At the r2SCAN molecular dynamics level, the recoil ejection of Cl from the surface of chlorinated monoclinic HfO2(-111), with 2.3 terminal Cl and 6.9 bridging Cl per nm² (kick along the outward normal to the Cl atom, which has 3 Cl-Hf bonds to the surface and lies 0.47 Å below the highest atom, 1.31 nm² cell at 0 K) (remark: not checked against measurements; the fragment may still share charge with the slab where its flight was stopped) shows a recoil energy threshold of 5.84 eV and a threshold recoil energy normalized to the frozen-atom removal energy of 1.16.
At the r2SCAN molecular dynamics level, the recoil ejection of NH from the surface of AlN(10-10) terminated by one NH2 per surface Al atom and one H per surface N atom (kick along the outward normal to the group NH as a whole, which has 3 N-Al bonds to the surface and whose N lies 2.61 Å below the highest atom, 0.93 nm² cell at 0 K) (remark: not checked against measurements; the threshold for a recoil of one of its atoms alone could be quite different) shows a recoil energy threshold of 11.1 eV and a threshold recoil energy normalized to the frozen-atom removal energy of 1.40.
At the r2SCAN molecular dynamics level, the recoil ejection of SiHCl2 from the surface of Si0.5Ge0.5(100)-(2×1), with one H on each dimer atom, then modified (added HCl: 4.9 per nm²) (kick along the outward normal to the group SiHCl2 as a whole, which has 1 Si-Ge bond to the surface and whose Si lies 2.42 Å below the highest atom, 1.22 nm² cell at 0 K) (remark: not checked against measurements; may be off, as the trajectory didn't conserve energy well; the threshold for a recoil of one of its atoms alone could be quite different) shows a recoil energy threshold of 2.84 eV and a threshold recoil energy normalized to the frozen-atom removal energy of 1.16.
At the r2SCAN molecular dynamics level, the recoil ejection of WH from the surface of initially clean W(110) with 28.3 H atoms added per nm² (kick along the outward normal to the group WH as a whole, which has 10 W-W and 4 W-H bonds to the surface and whose W lies 1.73 Å below the highest atom, 0.85 nm² cell at 0 K) (remark: this method missed its lab check on differences between elements' cohesive energies; it probably has to squeeze past another atom) shows an Eth for ejection of W as WH4 of 11.0 eV.